{"compound": "Cd₆S₅Se", "space_group": "No. 1", "method": "RS-DDH", "theoretical largest E_g near the Fermi energy [eV]": 2.243, "theoretical energy separation between the highest filled and lowest empty states [eV]": 2.243}